According to DFT-PBEsol, the intermetallic NiFe (001) surface (C2/m) (17.0 Å thick) has a calculated energy band gap of 0.00 eV.
At the HSE06@PBE level, the (100) surface plane of hafnium zirconium oxide (HfZrO4) (Pmmn) (3.6 Å thick) shows a calculated energy band gap of 5.52 eV.
At the PBE+D3(BJ) level, the SnGeO4 (010) surface (Cmmm) (9.8 Å thick) shows a calculated energy band gap of 0.84 eV.
According to DFT-PBEsol, BaPbLaPO6 (F-43m) has a calculated energy band gap of 2.79 eV.
According to revPBE+D3(BJ), LiAlO2 (P41212) has a calculated energy band gap of 4.82 eV.
At the DFT (LDA) level, an ultrathin sheet of Hf3SSe3Te2 (Cm) (1L) shows a calculated energy band gap of 0.00 eV.
At the DFT-r2SCAN level, the CaHF (110) surface (F-43m) (11.5 Å thick) shows a calculated energy band gap of 4.56 eV.
According to vdW-DF-cx, Hf2TiS6 (P-1) has a calculated energy band gap of 0.25 eV.
According to DFT-PBEsol, the (001) surface plane of scandium indium nitride (Sc2InN3) (Immm) (19.2 Å thick) has a calculated energy band gap of 0.42 eV.
At the WC level, Pb3S2Se (Imm2) shows a calculated energy band gap of 0.46 eV.
At the HSE06@PBE level, the CuPt-type InGaP2 (11-20) surface (8.1 Å thick) shows a calculated energy band gap of 2.04 eV. Measurements on bulk InGaP2 (R3m) find a band gap of 1.8 eV (spontaneously ordered sample, approximate value).
According to PBE+D3(BJ), an ultrathin sheet of cadmium zinc chloride (CdZnCl4) (C2/m) (1L) has a calculated energy band gap of 4.10 eV.